First-principles data

Crystal, Symmetry, Case, Method, Remark, Defect formation enthalpy ΔH_f [eV]
NiAgCu5, I4mm, "neutral Cu vacancy (site 4 of 5), 35-atom cell, from the pure elements", r²SCAN, -, 0.93
Ir1 Mg5 Pt4, P4/mmm, "Mg_Pt⁰ (next to 8 Mg and 6 Pt), 40-atom supercell, elemental reference states", GGA-PBEsol, -, 1.48
Au2 Ni1 Zn1, P4/mmm, "Ni_Au⁰, 32-atom supercell, elemental reference states", GGA-PBEsol, -, 0.25
As4 Ca2 Nb1 Ni3, P-4m2, "V_Ni⁰ (4-fold site), 30-atom supercell, elemental reference states", SevenNet-l3i5 (machine-learned potential), -, 1.00
K2 Li2 O4 Pb1, C2/m, "V_K⁰, 27-atom supercell, elemental reference states", MACE-MPA-0 (machine-learned potential), -, 2.18
Ga8 Pt1 Y2, P4/mmm, "C_i⁰, 44-atom supercell, elemental reference states", DFT-LDA, doubtful: it includes the strain energy of another functional's geometry, 1.82
yttrium tantalate, Pmn21, "V_O⁰ (3-fold site), 24-atom supercell, elemental reference states", HSE, -, 6.46
RbPt2Se3, R-3m, "neutral Se vacancy, 24-atom cell, from the pure elements", AM05, doubtful: it includes the strain energy of another functional's geometry, 2.80
C2 N3 V1 Zr4, Imm2, "v_Zr⁰ (site 4 of 4), 30-atom supercell, elemental reference states", PET-MAD-S 1.6 (machine-learned potential), -, 3.14
Nb1 Ru6 Ta2 Ti3, I4mm, "Ta_Ti⁰ (site 2 of 3), 24-atom supercell, elemental reference states", GGA-PBEsol, -, 1.11
Ga3 In1 La2 Zn4, P-4m2, "N_i⁰, 30-atom supercell, elemental reference states", HSE, doubtful: it includes the strain energy of another functional's geometry, 0.79
Al4PAsSb2, R3m, "neutral Al vacancy (next to 1 P and 3 Sb), 32-atom cell, from the pure elements", MACE-MPA-0 (machine-learned potential), -, 1.71